Computed values

We ran r²SCAN on B2 MnNi in Pm-3m and found that its root mean square Fermi velocity is 6.17 10⁵ m/s, its a-axis plasma energy ħω_p is 6.35 eV, its plasma energy along the b direction is 6.35 eV and its Drude plasma frequency for E ∥ c is 6.35 eV.
We ran r²SCAN on B2 OsAl and found that its root mean square Fermi velocity is 7.81 10⁵ m/s, its a-axis plasma energy ħω_p is 8.60 eV, its plasma energy along the b direction is 8.60 eV and its Drude plasma frequency for E ∥ c is 8.60 eV.
We ran r²SCAN on HfNiSi in Pnma and found that its root mean square Fermi velocity is 2.59 10⁵ m/s, its a-axis plasma energy ħω_p is 1.02 eV, its plasma energy along the b direction is 1.22 eV and its Drude plasma frequency for E ∥ c is 1.08 eV.
When TaNiAl in Cmcm, orthorhombic is calculated with r²SCAN, the root mean square Fermi velocity is 2.20 10⁵ m/s.
We ran r²SCAN on cubic Laves phase lanthanum dialuminide in Fd-3m, cubic and found that its root mean square Fermi velocity is 4.54 10⁵ m/s, its a-axis plasma energy ħω_p is 3.83 eV, its plasma energy along the b direction is 3.83 eV and its Drude plasma frequency for E ∥ c is 3.83 eV.
We ran r²SCAN on Ni9Si in P-1, triclinic and found that its root mean square Fermi velocity is 2.79 10⁵ m/s, its a-axis plasma energy ħω_p is 4.72 eV, its plasma energy along the b direction is 4.78 eV and its Drude plasma frequency for E ∥ c is 4.53 eV.
We ran r²SCAN on Zr2Ni3Si in P63/mmc and found that its root mean square Fermi velocity is 2.13 10⁵ m/s, its a-axis plasma energy ħω_p is 2.69 eV, its plasma energy along the b direction is 2.69 eV and its Drude plasma frequency for E ∥ c is 2.45 eV.
When L21 Ru2VSi is calculated with r²SCAN, the root mean square Fermi velocity is 2.18 10⁵ m/s, the a-axis plasma energy ħω_p is 2.18 eV, the plasma energy along the b direction is 2.18 eV and the Drude plasma frequency for E ∥ c is 2.18 eV.
When β1-trinickel silicide is calculated with r²SCAN, the root mean square Fermi velocity is 1.66 10⁵ m/s, the a-axis plasma energy ħω_p is 1.96 eV, the plasma energy along the b direction is 1.96 eV and the Drude plasma frequency for E ∥ c is 1.96 eV.
We ran r²SCAN on MoBe2 in Fd-3m, cubic and found that its root mean square Fermi velocity is 5.51 10⁵ m/s, its a-axis plasma energy ħω_p is 3.35 eV, its plasma energy along the b direction is 3.35 eV and its Drude plasma frequency for E ∥ c is 3.35 eV.
When Ta3Mo2Ni4 in I4/mmm is calculated with r²SCAN, the root mean square Fermi velocity is 4.12 10⁵ m/s, the a-axis plasma energy ħω_p is 4.36 eV, the plasma energy along the b direction is 4.36 eV and the Drude plasma frequency for E ∥ c is 2.30 eV.
When CoAl2 in Fm-3m, cubic is calculated with r²SCAN, the root mean square Fermi velocity is 6.16 10⁵ m/s, the a-axis plasma energy ħω_p is 6.55 eV, the plasma energy along the b direction is 6.55 eV and the Drude plasma frequency for E ∥ c is 6.55 eV.
We ran r²SCAN on NiAs-type nickel antimonide and found that its root mean square Fermi velocity is 8.15 10⁵ m/s, its a-axis plasma energy ħω_p is 6.56 eV, its plasma energy along the b direction is 6.56 eV and its Drude plasma frequency for E ∥ c is 6.26 eV.
When Hf2GaAl in Amm2 is calculated with r²SCAN, the root mean square Fermi velocity is 6.07 10⁵ m/s, the a-axis plasma energy ħω_p is 4.27 eV, the plasma energy along the b direction is 6.77 eV and the Drude plasma frequency for E ∥ c is 3.83 eV.
When L12 hafnium trialuminide is calculated with r²SCAN, the root mean square Fermi velocity is 9.48 10⁵ m/s, the a-axis plasma energy ħω_p is 7.38 eV, the plasma energy along the b direction is 7.38 eV and the Drude plasma frequency for E ∥ c is 7.38 eV.
When ScCu2Al in Fm-3m is calculated with r²SCAN, the root mean square Fermi velocity is 6.58 10⁵ m/s.
We ran r²SCAN on WMnIr2 in P4/mmm, tetragonal and found that its root mean square Fermi velocity is 5.22 10⁵ m/s, its a-axis plasma energy ħω_p is 5.67 eV, its plasma energy along the b direction is 5.67 eV and its Drude plasma frequency for E ∥ c is 2.55 eV.
When Ir2GaAl in Fm-3m, cubic is calculated with r²SCAN, the root mean square Fermi velocity is 6.97 10⁵ m/s, the a-axis plasma energy ħω_p is 4.59 eV, the plasma energy along the b direction is 4.59 eV and the Drude plasma frequency for E ∥ c is 4.59 eV.
We ran r²SCAN on Ta3Co2Si in Fd-3m, cubic and found that its root mean square Fermi velocity is 1.53 10⁵ m/s, its a-axis plasma energy ħω_p is 1.77 eV, its plasma energy along the b direction is 1.77 eV and its Drude plasma frequency for E ∥ c is 1.77 eV.
We ran r²SCAN on MoRe2Al6 in C222, orthorhombic and found that its root mean square Fermi velocity is 3.11 10⁵ m/s, its a-axis plasma energy ħω_p is 2.26 eV, its plasma energy along the b direction is 2.34 eV and its Drude plasma frequency for E ∥ c is 2.85 eV.
When HfNiCu2 in Pmmn, orthorhombic is calculated with r²SCAN, the root mean square Fermi velocity is 4.11 10⁵ m/s, the a-axis plasma energy ħω_p is 5.05 eV, the plasma energy along the b direction is 3.53 eV and the Drude plasma frequency for E ∥ c is 3.43 eV.
When WOsIr2 in Cmcm is calculated with r²SCAN, the root mean square Fermi velocity is 5.17 10⁵ m/s, the a-axis plasma energy ħω_p is 4.39 eV, the plasma energy along the b direction is 4.30 eV and the Drude plasma frequency for E ∥ c is 4.69 eV.
We ran r²SCAN on WIr2 in Pbcm, orthorhombic and found that its root mean square Fermi velocity is 3.17 10⁵ m/s, its a-axis plasma energy ħω_p is 3.02 eV, its plasma energy along the b direction is 3.59 eV and its Drude plasma frequency for E ∥ c is 2.70 eV.
When Heusler TiMnCo2 is calculated with r²SCAN, the root mean square Fermi velocity is 4.32 10⁵ m/s, the a-axis plasma energy ħω_p is 3.72 eV, the plasma energy along the b direction is 3.72 eV and the Drude plasma frequency for E ∥ c is 3.72 eV.